Simulation summary

V_O near the a-HfO2/1L-WSe2 interface, a-HfO2 side, 2.5 Å from interface 1, site with 3 Hf nearest neighbors
functional: HSE06+D3(BJ)
remark: one site in one model; one charge is only metastable; the defect moves or rebonds away from this site; a lower structure may be missing; this method missed its lab check
thermodynamic transition level ε(+2/0) relative to the valence band maximum of amorphous HfO2: 4.27 eV
Ec − E(+2/0), amorphous HfO2: 1.29 eV

non-crystalline In-Zn oxide of metal composition In:Zn = 1:5, O atom (of a hydroxyl; neighbours Zn at 2.01 Å (which has 4 O), Zn at 2.10 Å (4 O), In at 2.15 Å (5 O); H at 0.997 Å; 1.0 Å from the defect) at interstitial H (charge +1; as a hydroxyl; nearest metals Zn at 2.4 Å, Zn at 2.4 Å, Zn at 2.5 Å, Zn at 2.6 Å and Zn at 2.7 Å)
functional: r²SCAN ΔSCF
remark: a learned potential made the glass; includes a lasting rearrangement of the glass; without the cell's charged background, about 0.2 eV higher per unit of positive charge
oxygen 1s core-level binding energy minus its mean value in the film without defects: 1.63 eV